DFT results

When orthorhombic AgRu2Al3In in Amm2 (biaxially strained by +3.6% in the (001) plane, cell otherwise fixed) is calculated with PET-OMat-S (machine-learned potential), the energy relative to the unstrained cell is 32.85 meV/atom and the mean in-plane stress, positive in tension is 8.409 GPa.
When L12 PdCu3 in Pm-3m (uniaxially strained by +1.5% along [110]) is calculated with DFT-r2SCAN, the energy relative to the unstrained cell is 1.290 meV/atom and the uniaxial stress, positive in tension is 2.124 GPa.